Computed values

| Compound | Case | Functional | Remark | Bond length d(O-Si) [Å] | r(O_surf–Si_ads) [Å] |
|---|---|---|---|---|---|
| amorphous SiO2 with a surface OH density of 4.1 nm⁻² | surface O atom (bonded to Si, and to Si of the adsorbate; 0.4 Å below the adsorbate-free surface's top heavy atom) beside the adsorbed product of the step O-H* + SiHMe(OEt)2 → O-SiHMe(OEt)* + EtOH, surface concentration Γ = 0.69 nm⁻² | r2SCAN+rVV10 | one small patch, and a learned potential made the glass; the surface is metastable, as it has a lower form; the product may have lower forms | 1.61 | 1.64 |